Within ωB97M-V//r²SCAN+rVV10, the reaction Sc(CH3)2* + F* + Al(CH3)3(g) → Sc(CH3)3* + AlF(CH3)2(g) at a top Sc atom (originally bonded to 6 F) on ScF₃ (100) facet at its site of sixfold coordination (1.62 nm² slab cell) (remark: not checked against measurements) is found to have a ligand uptake energy (negative = exothermic) of 0.94 eV.

The reaction C2H3O2* + H2 → AcOH + H* at a full inhibitor layer of acetic acid (bound by AcOH + OH* → C2H3O2* + H2O; 5.7 per nm²) on wurtzite CoO(0001) with 5.7 bridging OH per nm² (a model of cobalt's native oxide) (1.40 nm² cell) was studied in optB88-vdW//r²SCAN+rVV10 (remark: r2SCAN+rVV10 missed its lab check on layers' densities and losses; a higher saddle may lie on the way; the saddle may be that of another motion; the top comes before the co-reactant splits; this method nearly closes the oxide's gap), where its transition-state energy relative to the adsorbed state equals 0.93 eV and its transition-state energy relative to the separated reactants equals 0.82 eV.